Within DFT (r2SCAN), B3AsP2 [R3m] is found to have a volume of 12.3 Å³ per atom.
BaPdIn [P2₁3, #198] was studied in DFT (PBE), where its volume equals 32.2 Å³ per atom.
Within DFT (r2SCAN), InTiTaO₆ [P4₂nm, #102] is found to have a volume of 11.6 Å³ per atom.
Li₂Lu₄YCu₃ [P4/mmm, #123] was studied in DFT (r2SCAN), where its volume equals 21.1 Å³ per atom.